DFT results

tetragonal BaMnP(100) slab (P4/nmm), film 9.4 angstroms in thickness by GGA-PBEsol => mean distance to the nearest neighbour 2.527 Å, distance between the film's outermost nuclei 8.023 Å, shortest distance between two atoms 2.199 Å
rhombohedral AcTlSe2(10-10) slab (R-3m), film 13.0 angstroms in thickness by HSE => mean distance to the nearest neighbour 2.995 Å, distance between the film's outermost nuclei 12.36 Å, shortest distance between two atoms 2.800 Å
tetragonal SrSc4Zn5(101) slab (P4/mmm), film 10.0 angstroms in thickness by r²SCAN => mean distance to the nearest neighbour 2.853 Å, distance between the film's outermost nuclei 9.370 Å, shortest distance between two atoms 2.740 Å
monoclinic Nb2Mo2S3Se5 (Cm), sheet, 2-layer slab by r²SCAN+D3(BJ) => mean distance to the nearest neighbour 2.483 Å, height between the outermost atoms 9.745 Å, mean spacing of the layers 6.297 Å
monoclinic Sc3Ir2Ga4(110) slab (C2/m), film 7.8 angstroms in thickness by r²SCAN => mean distance to the nearest neighbour 2.567 Å, distance between the film's outermost nuclei 6.684 Å, shortest distance between two atoms 2.506 Å
tetragonal KIn2ClBr2(110) slab (I4/mmm), film 12.9 angstroms in thickness by GGA-PBEsol => mean distance to the nearest neighbour 3.004 Å, distance between the film's outermost nuclei 9.956 Å, shortest distance between two atoms 2.954 Å
tetragonal MgMnCu2S4(100) slab (I-42m), film 5.3 angstroms in thickness by r²SCAN => mean distance to the nearest neighbour 2.195 Å, distance between the film's outermost nuclei 5.167 Å, shortest distance between two atoms 2.145 Å
Ni5Cu (P-6m2), (11-20) surface, 7.4 Å film by GGA-PBEsol => mean distance to the nearest neighbour 2.361 Å, distance between the film's outermost nuclei 6.127 Å, shortest distance between two atoms 2.331 Å
hexagonal Sc6PtSe2(10-10) slab (P-62m), film 12.9 angstroms in thickness by r²SCAN => mean distance to the nearest neighbour 2.740 Å, distance between the film's outermost nuclei 11.07 Å, shortest distance between two atoms 2.591 Å
orthorhombic silicon monotelluride (Cmc2_1), sheet, 1 ML by HSE06+D3 => mean distance to the nearest neighbour 2.445 Å, height between the outermost atoms 4.444 Å, lattice constant a 3.802 Å, lattice constant b 4.058 Å
trigonal Ba3Sr2In4(10-11) slab (P-3m1), film 13.8 angstroms in thickness by r²SCAN => mean distance to the nearest neighbour 3.437 Å, distance between the film's outermost nuclei 14.37 Å, shortest distance between two atoms 3.182 Å
orthorhombic Mg2Cd3S3Se2(100) slab (Imm2), film 6.2 angstroms in thickness by HSE => mean distance to the nearest neighbour 2.484 Å, distance between the film's outermost nuclei 4.663 Å, shortest distance between two atoms 2.384 Å
ZrPd2Zn2, (100) film, ca. 11 Å thick, in the ordered crystal's own setting, outermost Pd sites occupied by Pt by GGA-PBEsol => mean distance to the nearest neighbour 2.606 Å, height between the outermost atoms 9.505 Å, distance from a replaced site to the nearest atom of the rest of the film 2.576 Å
orthorhombic nickel bismuthide(100) slab (Cmcm), film 5.5 angstroms in thickness by r²SCAN => mean distance to the nearest neighbour 2.610 Å, distance between the film's outermost nuclei 3.588 Å, shortest distance between two atoms 2.506 Å
tetragonal GdRuSi(100) slab (P4/nmm), film 6.3 angstroms in thickness by GGA-PBEsol => mean distance to the nearest neighbour 2.545 Å, distance between the film's outermost nuclei 4.411 Å, shortest distance between two atoms 2.390 Å
tetragonal Li2InSbSe4(100) slab (I-4m2), film 8.4 angstroms in thickness by r²SCAN => mean distance to the nearest neighbour 2.658 Å, distance between the film's outermost nuclei 6.021 Å, shortest distance between two atoms 2.579 Å
MgCd2STe2 (Imm2), (010) surface, 13.2 Å film by HSE => mean distance to the nearest neighbour 2.621 Å, distance between the film's outermost nuclei 11.46 Å, shortest distance between two atoms 2.522 Å
hexagonal ScCuIn(11-20) slab (P6_3/mmc), film 9.0 angstroms in thickness by r²SCAN => mean distance to the nearest neighbour 2.699 Å, distance between the film's outermost nuclei 7.283 Å, shortest distance between two atoms 2.562 Å
tetragonal Li2BaAs2(100) slab (I4/mmm), film 9.0 angstroms in thickness by HSE => mean distance to the nearest neighbour 2.658 Å, distance between the film's outermost nuclei 7.218 Å, shortest distance between two atoms 2.464 Å
Sc2ZrAl5 (I4/mmm), (100) surface, 6.1 Å film by r²SCAN => mean distance to the nearest neighbour 2.871 Å, distance between the film's outermost nuclei 4.497 Å, shortest distance between two atoms 2.815 Å
rhombohedral Ba2PtNi(11-20) slab (R3m), film 6.5 angstroms in thickness by GGA-PBEsol => mean distance to the nearest neighbour 2.759 Å, distance between the film's outermost nuclei 4.479 Å, shortest distance between two atoms 2.386 Å
orthorhombic PtAu3(110) slab (Pmmm), film 9.3 angstroms in thickness by r²SCAN => mean distance to the nearest neighbour 2.819 Å, distance between the film's outermost nuclei 7.216 Å, shortest distance between two atoms 2.771 Å
monoclinic K5AuCl4(010) slab (C2/m), film 8.9 angstroms in thickness by HSE => mean distance to the nearest neighbour 3.087 Å, distance between the film's outermost nuclei 7.372 Å, shortest distance between two atoms 3.033 Å
trigonal YAgS2(11-20) slab (P3m1), film 8.0 angstroms in thickness by HSE => mean distance to the nearest neighbour 2.493 Å, distance between the film's outermost nuclei 6.401 Å, shortest distance between two atoms 2.379 Å
Zr6VGa2, (10-10) film, ca. 13 Å thick, in the ordered crystal's own setting, outermost Ga sites occupied by Al by GGA-PBEsol => mean distance to the nearest neighbour 2.767 Å, height between the outermost atoms 11.25 Å, distance from a replaced site to the nearest atom of the rest of the film 2.867 Å
BaSbAs (P21/m), (010) surface, 8.5 Å film by r²SCAN => mean distance to the nearest neighbour 2.857 Å, distance between the film's outermost nuclei 6.616 Å, shortest distance between two atoms 2.402 Å
monoclinic YAu3Ga2(110) slab (C2/m), film 8.5 angstroms in thickness by r²SCAN => mean distance to the nearest neighbour 2.635 Å, distance between the film's outermost nuclei 7.574 Å, shortest distance between two atoms 2.486 Å
Hf2GaC (P63/mmc), (11-20) surface, 8.1 Å film by r²SCAN => mean distance to the nearest neighbour 2.290 Å, distance between the film's outermost nuclei 6.466 Å, shortest distance between two atoms 2.137 Å
tetragonal Ba2SrZn(110) slab (P4mm), film 5.7 angstroms in thickness by r²SCAN => mean distance to the nearest neighbour 3.503 Å, distance between the film's outermost nuclei 3.251 Å, shortest distance between two atoms 3.170 Å
CaMgAu4In2 (R-3m), (11-20) surface, 9.5 Å film by r²SCAN => mean distance to the nearest neighbour 2.842 Å, distance between the film's outermost nuclei 7.514 Å, shortest distance between two atoms 2.707 Å
monoclinic ScCoTiSi2(010) slab (C2/m), film 7.7 angstroms in thickness by r²SCAN => mean distance to the nearest neighbour 2.366 Å, distance between the film's outermost nuclei 6.529 Å, shortest distance between two atoms 2.135 Å
trigonal Ca2Au6Sb(10-10) slab (P-3m1), film 16.5 angstroms in thickness by r²SCAN => mean distance to the nearest neighbour 2.822 Å, distance between the film's outermost nuclei 15.11 Å, shortest distance between two atoms 2.663 Å